First-principles data

tetragonal thulium nickel borocarbide (TmNi2B2C) (I4/mmm) by revPBE+D3 -> ΔEf -0.54 eV atom⁻¹
tetragonal uranium diarsenide (UAs2) (P4/nmm) by HSE06 hybrid DFT -> ΔEf -1.07 eV atom⁻¹; vs measured: formation enthalpy -252 kJ/mol (298 K)
orthorhombic barium magnesium fluoride (BaMgF4) (Cmc21) by SCAN -> ΔEf -4.05 eV atom⁻¹
zinc-blende aluminum phosphide by HSE06 hybrid DFT -> ΔEf -0.74 eV atom⁻¹; vs measured: formation enthalpy -39.8 kcal/mol, or -0.863 eV/atom (298 K)